First-principles data

RbKZnSn (P21/m), +3.6% biaxial strain in the (001) plane, other dimensions held / CHGNet 0.3.0+D3(BJ) (machine-learned potential) (remark: doubtful: it relaxed to a cell whose proportions differ from the given one's by over 8%; without LO-TO splitting) / highest optical phonon frequency at Γ: 138 cm^-1
trigonal Cs6OTe2 (P-3m1, trigonal) / r²SCAN+D3(BJ)-ATM / mean electronic dielectric constant ε_∞: 4.080 / orientationally averaged refractive index in the long-wavelength limit: 2.020 / birefringence (n_e − n_o): 0.009